{"compound": "a-InGaZnO₄ (cooling rate 3 K/ps)", "system": "Ga atom (neighbours O at 1.79, 1.81, 1.84 and 1.90 Å; nearest metal Ga at 2.94 Å), defect-free, quenched sample 3", "method": "HSE06 ΔSCF on r2SCAN geometries", "remark": "not checked against measurements; a learned potential made the glass", "Ga 2p XPS binding energy shift vs. the mean over Ga atoms in the defect-free film [eV]": -0.26}
{"compound": "Au adatom on pristine freestanding monolayer h-BN", "system": "where it lands", "method": "r2SCAN+rVV10", "remark": "this method missed its lab check", "absolute out-of-plane displacement from the sheet mid-plane [Å]": 2.42}
{"compound": "F-terminated Si(100)-(2×1) (one F per dimer atom)", "system": "one impact of a neutral 25 eV Ar atom, incident along the normal, aimed at a point 0.1 Å from the highest atom, which is F, on a line that passes 0.11 Å from F 1.5 Å above the top and 0.60 Å from Si at the top, slab at 0 K, depths below the host's highest atom, negative above it", "method": "r2SCAN molecular dynamics", "remark": "one trajectory, not a mean", "E_kin of the projectile at 1.2 fs [eV]": 25.01, "E_kin of the projectile at 7.1 fs [eV]": 24.86, "E_kin of the projectile at 13.1 fs [eV]": 22.85, "E_kin of the projectile at 19.9 fs [eV]": 10.81, "E_kin of the projectile at 21.6 fs [eV]": 7.23, "E_kin of the projectile at 47 fs [eV]": 0.37}
{"compound": "bare TiN(100)", "system": "reaction SiMe2(nBu)(NMe2) → C8H20NSi* + H* (by C-H scission, with the H going to the surface's N; SiMe2(nBu)(NMe2) = butyl(dimethylamino)dimethylsilane), 1.16 nm² cell, gas at 10 Pa", "method": "transition-state theory on optB88-vdW//r2SCAN+rVV10", "remark": "r2SCAN+rVV10 missed its lab check on sticking probabilities; crowded by its periodic images; with estimated vibrations", "log10 of the rate constant from the adsorbed state in s⁻¹ at 250 °C": 1.9}
{"compound": "dissociation of adsorbed Mo(NH₃)F₅ into adsorbed Mo(NH₃)F₄ and F on Mo/N-terminated β-Mo₂N(001)", "method": "optB88-vdW//rev-vdW-DF2", "remark": "this method puts whole depositions too far uphill", "reaction energy relative to isolated adsorbed species, without coadsorbate interactions [eV]": -1.76}
{"compound": "monoclinic HfO₂(1̄11) hydroxylated to 2.3 bridged and 2.3 terminal OH groups/nm²", "system": "surface O atom (bonded to 3 Hf, and to Hf of the adsorbate; 1.3 Å below the adsorbate-free surface's top heavy atom) beside the adsorbed product of the step O-H* + Hf(OMe)4 → O-Hf(OMe)3* + MeOH, coverage 0.76 per nm²", "method": "r2SCAN on r2SCAN+rVV10 geometries", "remark": "the product may have lower forms", "ground-state Bader charge of O [e]": -1.36, "Bader charge of O with the core hole (hole charge included) [e]": -0.82}
{"compound": "OH⁻-induced Si–O scission of Si(NHSiH₃)₂(OH)-OSiH₃ (SiON cluster model) in water", "system": "3 further explicit waters, etchant at 1 mol/L, associative path", "method": "ωB97M-V/C-PCM//B3LYP-D4", "remark": "this method missed its lab check; the change with temperature is unreliable", "log10(k_Eyring/s⁻¹) per bond at 80 °C with 1 mol/L etchant": 6.1}
{"compound": "Ru(0001)-(2×2) with 0.25 ML of O in hcp sites", "system": "surface O atom (bonded to 3 Ru, and to Zr of the adsorbate; 0.1 Å above the adsorbate-free surface's top heavy atom) beside intact adsorbed ZrCp(NMe2)3, coverage 0.99 per nm²", "method": "PBEsol ΔSCF on r2SCAN+rVV10 geometries", "remark": "its lab check passed, but had no case like this", "E_B(O 1s) (E_F = 0, calibrated to one experimental line) [eV]": 530.90}
{"compound": "polar orthorhombic (Pca21) HfO2 with Ti on 18.8% of the cation sites", "system": "stress-free, one quasi-random Hf26Ti6O64 cell, single domain, axis 1 the long one and 3 along the polarization as counted from fluorite", "method": "r2SCAN+rVV10", "elastic stiffness coefficient C33, clamped-ion contribution [GPa]": 456}
{"compound": "amorphous Si₃N₄ with surface densities of 4.3 NH₂ and 4.3 NH per nm²", "system": "reaction [C5H7O2]* + Hf(OtBu)4 → OtBu* + [C5H7O2]Hf(OtBu)3 (Hf(OtBu)4 = tetrakis(tert-butoxo)hafnium) at a full inhibitor layer of acetylacetone (enol) (bound by Hacac + NH2* → C5H7O2* + NH3; 3.4 per nm²), 1.16 nm² cell, gas at 10 Pa", "method": "transition-state theory on r2SCAN+rVV10", "remark": "not checked against measurements; from a constrained structure, not a true saddle; its edge-sharing tetrahedra may be unusually reactive; one patch of a glass that a learned potential made; the slab has a lower form; with estimated vibrations", "log10 of the reaction probability at 250 °C": -69.9}
{"compound": "dissociation of MoSCl₂ into MoSCl and Cl in the gas phase", "method": "B2GP-PLYP-D3(BJ)//ωB97X-D3(BJ)", "remark": "not checked against measurements; spin-contaminated", "energy required to break the bond at T = 0 K [eV]": 4.22}
{"compound": "N₂O on hydroxylated α-quartz SiO₂(0001) with 9.7 geminal (Q2) silanols per nm²", "system": "coverage 0.70 per nm², intact", "method": "r2SCAN+rVV10", "closest nonbonded contact between adsorbate O and surface Si [Å]": 3.30, "largest-magnitude change in N-O bond length on adsorption (signed) [Å]": 0.003, "largest change in N-N bond length on adsorption [Å]": -0.002}
{"compound": "Co", "space_group": "Fm-3m", "system": "Mn-Mn pair (Mn on Co's site), 108-site supercell, 4.98 Å apart, on lattice sites 4.97 Å apart, sharing 1 host neighbour, parallel moments", "method": "r2SCAN", "V_rel(pair) − ΣV_rel(isolated defects) [Å³]": 0.1, "largest shift in position of any host atom [Å]": 0.04, "q_Bader(Mn) [e]": 0.49, "shortest manganese-cobalt distance [Å]": 2.49, "Mn off-site displacement [Å]": 0.00}
{"compound": "monoclinic ordered Ga₀.₁₂₅Al₀.₈₇₅N", "space_group": "Cm", "system": "hafnium atom occupying a gallium lattice site (Hf(Ga)), an ordered alloy, with the pure elements as reservoirs", "method": "r2SCAN with HSE06 band edges", "remark": "not checked against measurements", "formation energy ΔE_f with the Fermi level at the center of the bandgap [eV]": -1.47, "stable charge state q at midgap E_F [e]": 1}
{"compound": "gas-phase dissociative electron attachment e⁻ + BH2(SiMe3) → BH2 + SiMe3⁻", "method": "B2GP-PLYP-D3(BJ)//ωB97X-D3(BJ)", "remark": "not checked against measurements", "E_th (thermochemical, 0 K) [eV]": 2.85}
{"compound": "cubic zinc telluride (ZnTe)", "space_group": "F4̄3m", "system": "anti-phase boundary on the (110) plane, after sliding sideways from the ideal structure, under 2% compressive biaxial strain in the plane, repeated every 31 Å", "method": "TASK on r2SCAN geometries", "remark": "not checked against measurements", "computed bandgap narrowing [eV]": 1.686, "ΔE_v relative to the perfect crystal [eV]": 0.494, "ΔE_c relative to the perfect crystal (positive = higher in energy) [eV]": -1.192}